With a calculation of effective masses (r2SCAN on HSE06+D3's structure, without spin-orbit coupling), we obtain for MoSeS in P-6m2 a mean hole mass of 0.74 mₑ, a density-of-states mass of the electrons of 2.17 mₑ, an electron mass in the lightest direction of 0.45 mₑ, an electron mass in the heaviest direction of 5.17 mₑ, an electrons' distance to the next band at their edge of 0.89 eV and a density-of-states mass of the holes of 0.76 mₑ.
With r2SCAN+rVV10, averaged at 300 K, we obtain for PbBI5 in P4/n a mean hole mass of 0.48 mₑ.
With a calculation of effective masses (r2SCAN on HSE06's structure, without spin-orbit coupling), we obtain for BeCN2 in I-4m2, No. 119 a mean hole mass of 0.82 mₑ, a density-of-states mass of the electrons of 1.66 mₑ, an electron mass in the lightest direction of 0.36 mₑ, an electron mass in the heaviest direction of 1.68 mₑ, an electrons' distance to the next band at their edge of 2.47 eV and a density-of-states mass of the holes of 2.61 mₑ.
With r2SCAN+U, averaged at 300 K, we obtain for NiMnIn2O6 in R3 a mean hole mass of 2.48 mₑ.
Calculations on Na3La3Sn2Se8 in R3m with r2SCAN, averaged at 300 K yield a mean hole mass of 0.21 mₑ.
Calculations on KNbN2 in Pbca, No. 61 with a calculation of effective masses (r2SCAN on HSE06's structure, without spin-orbit coupling) yield a mean hole mass of 2.58 mₑ, a hole mass in the lightest direction of 2.17 mₑ, a hole mass in the heaviest direction of 3.87 mₑ, a density-of-states mass of the holes of 4.27 mₑ, a holes' distance to the next band at their edge of 0.03 eV and a holes' least distance to the next band, among the states near their edge of 0.00 eV.
Calculations on barium monoferrite (BaFe2S4) in I4/m, No. 87 with r2SCAN+rVV10, averaged at 300 K yield a mean hole mass of 1.77 mₑ.
With r2SCAN, averaged at 300 K, we obtain for lutetium(III) bromide (LuBr3) in R-3, No. 148 a mean hole mass of 1.41 mₑ.
Calculations on thorium nitride iodide (ThNI) in P4/nmm, No. 129 with r2SCAN+D4, averaged at 300 K yield a mean hole mass of 1.27 mₑ.
With r2SCAN+D4, averaged at 300 K, we obtain for tungsten(VI) oxide (WO3) in Cmcm, No. 63 a mean hole mass of 1.74 mₑ.
Calculations on AsP in Cmc2_1, No. 36 with r2SCAN, averaged at 300 K yield a mean hole mass of 0.32 mₑ.
Calculations on Ba2HfSnO6 in I4/mmm, No. 139 with a calculation of effective masses (r2SCAN on HSE06's structure, without spin-orbit coupling) yield a mean hole mass of 2.02 mₑ, a density-of-states mass of the electrons of 0.51 mₑ, an electron mass in the lightest direction of 0.38 mₑ, an electron mass in the heaviest direction of 1.06 mₑ, an electrons' distance to the next band at their edge of 0.80 eV and a density-of-states mass of the holes of 5.97 mₑ.